According to rev-vdW-DF2, the reaction cyclo[CH(SiI)CHCHCHCH]* → cyclo[CH(Si)CHCHCHCH]* + I* on Si-terminated NiSi2(111) has a I-Si distance in the transition state (breaking bond) of 3.06 Å, a magnitude of the transition state's imaginary frequency (rigid slab) of 50 cm-1, a net Bader charge on the adsorbate in the transition state of -1.11 e and a zero-point correction to the forward barrier of -0.01 eV. At the rev-vdW-DF2 level, I transfer from adsorbed SiH₂I₂ to the Si/Ti-terminated C54-TiSi₂(131) surface (unit cell with a < b < c) to give SiH₂I* and I* (remark: it probably has a faster way to split) shows a I-Si distance in the transition state (breaking bond) of 3.33 Å, a magnitude of the transition state's imaginary frequency (rigid slab) of 31 cm-1, a net Bader charge on the adsorbate in the transition state of -0.87 e and a zero-point correction to the forward barrier of 0.00 eV. At the rev-vdW-DF2 level, the reaction cyclo[CH(SiI3)CHCHCHCH]* → cyclo[CH(SiI2)CHCHCHCH]* + I* on Si-terminated PtSi(011) (axes b < a < c) shows a I-Si distance in the transition state (breaking bond) of 2.96 Å, a magnitude of the transition state's imaginary frequency (rigid slab) of 41 cm-1, a net Bader charge on the adsorbate in the transition state of -1.34 e and a zero-point correction to the forward barrier of -0.04 eV. At the rev-vdW-DF2 level, the reaction SiI4* → SiI3* + I* on Si-terminated tetragonal MoSi2(112) (remark: the saddle is mainly another motion than the bond's breaking) shows a I-Si distance in the transition state (breaking bond) of 3.12 Å, a magnitude of the transition state's imaginary frequency (rigid slab) of 33 cm-1, a net Bader charge on the adsorbate in the transition state of -0.81 e and a zero-point correction to the forward barrier of 0.00 eV. At the rev-vdW-DF2 level, the step c-[CH(SiI₃)CHCHCHCH](ad) → c-[CH(SiI₂)CHCHCHCH](ad) + I(ad) on the Si-terminated (011) facet of IrSi (b < a < c) shows a I-Si distance in the transition state (breaking bond) of 3.11 Å, a magnitude of the transition state's imaginary frequency (rigid slab) of 28 cm-1, a net Bader charge on the adsorbate in the transition state of -1.47 e and a zero-point correction to the forward barrier of -0.06 eV. At the rev-vdW-DF2 level, cyclo[CH(SiI)CHCHCHCH]* → cyclo[CH(Si)CHCHCHCH]* + I* on Ru/Si-terminated CsCl-type RuSi(110) (remark: close to its periodic image, so may depend on the cell's size; the barrier may be far too high, as the path may not begin at the reactant's lowest pose; DFT didn't follow the whole path) shows a I-Si distance in the transition state (breaking bond) of 3.07 Å, a magnitude of the transition state's imaginary frequency (rigid slab) of 27 cm-1, a net Bader charge on the adsorbate in the transition state of -0.21 e and a zero-point correction to the forward barrier of -0.01 eV. At the rev-vdW-DF2 level, cyclo[CH(SiI₂)CHCHCHCH]* + * → cyclo[CH(SiI)CHCHCHCH]* + I* on CoSi(100) (Co/Si-terminated) shows a I-Si distance in the transition state (breaking bond) of 4.19 Å, a magnitude of the transition state's imaginary frequency (rigid slab) of 38 cm-1, a net Bader charge on the adsorbate in the transition state of -0.89 e and a zero-point correction to the forward barrier of -0.01 eV.